{"compound": "VWSi4C6", "space_group": "P3m1", "method": "r²SCAN", "density [g/cm³]": 5.289, "mean distance to the nearest neighbour [Å]": 1.902, "lattice constant a [Å]": 3.092, "lattice constant c [Å]": 15.89, "mean distance from the V site to its 4 nearest neighbours [Å]": 1.960}
{"compound": "cadmium antimonide CdSb2", "space_group": "P-3m1", "method": "r²SCAN", "density [g/cm³]": 6.973, "mean distance to the nearest neighbour [Å]": 3.023, "lattice constant a [Å]": 4.203, "lattice constant c [Å]": 5.541, "shortest distance from Cd to another atom [Å]": 3.077}
{"compound": "LaFeGa5", "space_group": "P4/mmm", "method": "GGA-PBEsol", "remark": "not the ground state; doubtful", "density [g/cm³]": 7.094, "mean distance to the nearest neighbour [Å]": 2.635, "lattice constant a [Å]": 4.275, "lattice constant c [Å]": 6.960, "mean distance from the La site to its 14 nearest neighbours [Å]": 3.123}
{"compound": "silver titanium nitride Ag2TiN2", "space_group": "P-3m1", "method": "r²SCAN", "density [g/cm³]": 7.769, "mean distance to the nearest neighbour [Å]": 2.207, "lattice constant a [Å]": 3.066, "lattice constant c [Å]": 7.656, "mean distance from the Ag site to its 3 nearest neighbours [Å]": 2.433}
{"compound": "intermetallic VWMoMn", "space_group": "P4/nmm", "method": "r²SCAN", "density [g/cm³]": 11.58, "mean distance to the nearest neighbour [Å]": 2.603}
{"compound": "intermetallic Ta8V", "space_group": "I4/mmm", "method": "GGA-PBEsol", "density [g/cm³]": 16.08, "mean distance to the nearest neighbour [Å]": 2.782, "lattice constant a [Å]": 9.755, "lattice constant c [Å]": 3.253, "mean distance from the Ta site to its first shell of neighbours [Å]": 2.936}
{"compound": "Fe8P2Sb5As", "space_group": "Cm", "method": "GGA-PBEsol", "remark": "doubtful", "density [g/cm³]": 8.459, "mean distance to the nearest neighbour [Å]": 2.293, "lattice constant a [Å]": 11.20, "lattice constant b [Å]": 6.633, "lattice constant c [Å]": 8.403, "β of the conventional cell [°]": 131.4}
{"compound": "rubidium gold arsenide RbAu2As", "space_group": "Cmcm", "method": "r²SCAN", "density [g/cm³]": 7.434, "mean distance to the nearest neighbour [Å]": 2.723, "lattice constant a [Å]": 4.747, "lattice constant b [Å]": 14.16, "lattice constant c [Å]": 7.368, "mean distance from the Rb site to its 16 nearest neighbours [Å]": 3.932}
{"compound": "intermetallic MgNi2Ga", "space_group": "Fm-3m", "method": "r²SCAN", "density [g/cm³]": 7.017, "mean distance to the nearest neighbour [Å]": 2.533, "lattice constant a [Å]": 5.849, "mean distance from the Ni site to its 8 nearest neighbours [Å]": 2.533}
{"compound": "Ta4AlSn", "space_group": "I422", "method": "r²SCAN", "density [g/cm³]": 13.21, "mean distance to the nearest neighbour [Å]": 2.731, "lattice constant a [Å]": 6.424, "lattice constant c [Å]": 5.298, "mean distance from the Sn site to its 10 nearest neighbours [Å]": 2.748}
{"compound": "intermetallic VFe", "space_group": "Imma", "method": "r²SCAN", "remark": "doubtful", "density [g/cm³]": 7.153, "mean distance to the nearest neighbour [Å]": 2.516, "lattice constant a [Å]": 2.930, "lattice constant b [Å]": 4.090, "lattice constant c [Å]": 8.274, "mean distance from the Fe site to its 8 nearest neighbours [Å]": 2.521}
{"compound": "Sb2TeO6", "space_group": "Cmce", "method": "GGA-PBEsol", "density [g/cm³]": 6.542, "mean distance to the nearest neighbour [Å]": 1.991, "lattice constant a [Å]": 5.341, "lattice constant b [Å]": 16.95, "lattice constant c [Å]": 5.238, "mean distance from the Sb site to its 5 nearest neighbours [Å]": 2.264}
{"compound": "intermetallic YbCo2Ga2", "space_group": "I4/mmm", "method": "r²SCAN", "density [g/cm³]": 9.011, "mean distance to the nearest neighbour [Å]": 2.479, "shortest distance from Co to its first shell of neighbours [Å]": 2.317, "longest distance from Co to its first shell of neighbours [Å]": 2.317}
{"compound": "MoRbTeO6", "space_group": "P-31c", "method": "r²SCAN", "density [g/cm³]": 4.428, "mean distance to the nearest neighbour [Å]": 2.064, "lattice constant a [Å]": 5.331, "lattice constant c [Å]": 12.34}
{"compound": "intermetallic TaSn2", "space_group": "P6422", "method": "GGA-PBEsol", "density [g/cm³]": 11.49, "mean distance to the nearest neighbour [Å]": 2.898, "lattice constant a [Å]": 5.327, "lattice constant c [Å]": 7.377, "mean distance from the Ta site to its 10 nearest neighbours [Å]": 3.005}
{"compound": "Mg4Sn4TeSSe6", "space_group": "Cm", "method": "GGA-PBEsol", "density [g/cm³]": 4.604, "mean distance to the nearest neighbour [Å]": 2.658, "lattice constant a [Å]": 29.37, "lattice constant b [Å]": 4.208, "lattice constant c [Å]": 7.251, "β of the conventional cell [°]": 104.0}
{"compound": "intermetallic TaCd12", "space_group": "Im-3", "method": "r²SCAN", "density [g/cm³]": 8.865, "mean distance to the nearest neighbour [Å]": 2.993, "lattice constant a [Å]": 8.306, "mean distance from the Ta site to its 12 nearest neighbours [Å]": 3.005}
{"compound": "Hf4N3", "space_group": "R-3m", "expt.": "a = 3.214, c = 31.12 Å (ζ, X-ray powder diffraction)", "method": "r²SCAN", "density [g/cm³]": 13.66, "mean distance to the nearest neighbour [Å]": 2.245, "lattice constant a [Å]": 3.203, "lattice constant c [Å]": 31.01, "mean distance from the Hf site to its first shell of neighbours [Å]": 2.260}
{"compound": "barium lead manganese oxide BaPbMnO4", "space_group": "I4mm", "method": "HSE", "density [g/cm³]": 7.803, "mean distance to the nearest neighbour [Å]": 2.107, "lattice constant a [Å]": 3.841, "lattice constant c [Å]": 13.37, "mean distance from the Pb site to its 9 nearest neighbours [Å]": 2.689}
{"compound": "Mg2HfPb", "space_group": "P4/mmm", "method": "r²SCAN", "density [g/cm³]": 8.312, "mean distance to the nearest neighbour [Å]": 3.106, "lattice constant a [Å]": 4.392, "lattice constant c [Å]": 4.498, "mean distance from the Pb site to its 12 nearest neighbours [Å]": 3.131}
{"compound": "AuLiKFrTe2", "space_group": "P3m1", "method": "r²SCAN", "density [g/cm³]": 5.736, "mean distance to the nearest neighbour [Å]": 3.104, "lattice constant a [Å]": 4.759, "lattice constant c [Å]": 10.64, "mean distance from the Li site to its 3 nearest neighbours [Å]": 2.748}
{"compound": "intermetallic Ti5W4", "space_group": "I4/mmm", "method": "r²SCAN", "density [g/cm³]": 10.98, "mean distance to the nearest neighbour [Å]": 2.696, "lattice constant a [Å]": 9.623, "lattice constant c [Å]": 3.183, "mean distance from the Ti site to its first shell of neighbours [Å]": 2.956}
{"compound": "intermetallic AuBi", "space_group": "I4/m", "method": "r²SCAN", "density [g/cm³]": 12.50, "mean distance to the nearest neighbour [Å]": 2.839, "lattice constant a [Å]": 10.15, "lattice constant c [Å]": 4.190, "mean distance from the Au site to its 9 nearest neighbours [Å]": 2.979}
{"compound": "PtCoNi2Al4", "space_group": "Amm2", "method": "GGA-PBEsol", "density [g/cm³]": 8.099, "mean distance to the nearest neighbour [Å]": 2.493, "lattice constant a [Å]": 2.900, "lattice constant b [Å]": 5.802, "lattice constant c [Å]": 11.68, "mean distance from the Pt site to its 14 nearest neighbours [Å]": 2.725}